Simulation summary

Within TASK, tetragonal LaAgOSe (No. 129) is found to have a mean electron mass of 0.36 m_e.

A substitutional chlorine impurity at the sulfur site (site 2 of 3) in triclinic AlPS3Se (No. 1) (1 in 18) was studied in SevenNet-0 (machine-learned potential), where its substitution energy equals -0.60 eV.

The (100) surface of Cr4Ru (I4/m) (9.6 Å film) was studied in GGA-PBEsol, where its surface energy equals 3.30 J/m2.

ScPt5Sb (P4/mmm) was studied in r²SCAN (remark: doubtful: the average over energy may be far from the value at the Fermi level itself, and can even change the other way), where its density of states within about 0.4 eV of the Fermi level equals 0.231 states/eV per atom.

A substitutional rubidium impurity at the cesium site in tetragonal Cs2SbOF5 (No. 107) (1 in 8) was studied in PET-MAD-S 1.6 (machine-learned potential), where its substitution energy equals 0.17 eV.

A substitutional vanadium impurity at the lead site (site 1 of 2) in rhombohedral NaIrPb2O6 (No. 146) (1 in 6) was studied in r2SCAN-L, where its density of states within about 0.4 eV of the Fermi level equals 0.442 states/eV per atom.

Within GGA-PBEsol, a substitutional ruthenium impurity at the silicon site in C54 TiSi2 (1 in 24) is found to have a substitution energy of 1.45 eV.

A substitutional gallium impurity at the platinum site in a sheet of PtSe2 (1 in 12) was studied in vdW-DF3-opt1 (remark: doubtful: it includes the strain energy of another functional's geometry), where its substitution energy equals 0.40 eV.

Within r²SCAN, neutral interstitial lanthanum in cubic La4Rh3 (No. 220) (28-atom cell) (remark: doubtful: the average over energy may be far from the value at the Fermi level itself, and can even change the other way) is found to have a density of states within about 0.4 eV of the Fermi level of 0.687 states/eV per atom.

A substitutional lead impurity at the niobium site (5-fold site) in tetragonal BaNb4O6 (No. 123) (1 in 16) was studied in vdW-DF3-opt1 (remark: doubtful: it includes the strain energy of another functional's geometry), where its substitution energy equals 5.12 eV.

orthorhombic CuPt4Pd3 (No. 69) was studied in GGA-PBEsol, where its volume equals 14.4 Å³/atom.

Within r²SCAN, a substitutional tungsten impurity at the cadmium site in B1 CdO (1 in 16) is found to have a density of states within about 0.4 eV of the Fermi level of 0.197 states/eV per atom.

Ru substituting for Ca in CaWO4 (I41/a) (25% Ru) was studied in r²SCAN (remark: doubtful), where its calculated widest gap near the Fermi level equals 1.008 eV.

A neutral Cs vacancy in Cs2RhF4Cl2 (I4/mmm) (36-atom cell) was studied in GGA-PBEsol, where its net spin moment of the cell equals 5 μB and its largest spin moment on one atom equals 0.704 μB.

Within GGA-PBEsol, L10 NiPt (P4/mmm) (remark: doubtful) is found to have a magnetocrystalline anisotropy (positive for an easy axis) of 0.544 meV/atom and a magnetocrystalline anisotropy per volume (positive for an easy axis) of 6.791 MJ/m³.

Within GGA-PBEsol, monoclinic MoRu6 (No. 12) is found to have a volume of 13.7 Å³/atom.

hexagonal Ba2TlPCl2(11-20) (No. 187) (8.9 Å film) was studied in GGA-PBEsol, where its electron affinity equals 2.38 eV.

monoclinic Ag2PdO2(110) (No. 12) (8.5 Å film) was studied in r2SCAN+rVV10, where its electron affinity equals 5.25 eV.

A neutral Si-on-Sn antisite (site 2 of 4) in Sn4SiGe5 (Cm) (30-atom cell, from the pure elements) was studied in r²SCAN, where its defect formation energy equals 0.16 eV.

ScF3 (Pm-3m) was studied in GGA-PBEsol (remark: doubtful), where its hole mass (harmonic mean over directions) equals 3.372 m_e.

A neutral platinum vacancy (12-fold site) in tetragonal ScPt5P (No. 123) (28-atom cell, from the pure elements) was studied in r²SCAN, where its defect formation energy equals 1.63 eV.

Within r²SCAN, orthorhombic CdTe(010) (No. 62) (9.5 Å film) is found to have a calculated band gap of 1.83 eV. Measurements on bulk CdTe (F-43m) find a band gap of 1.45 eV (bulk).

Within GGA-PBEsol, a film with its surfaces parallel to the (110) planes of Cs2CrF6 (about 13 Å thick) is found to have a net moment of 0.22 μB/atom.

Within v2-sregTM, La5Zn4Al (P4/mmm) is found to have a density of states within about 0.2 eV of the Fermi level of 1.071 states/eV per atom.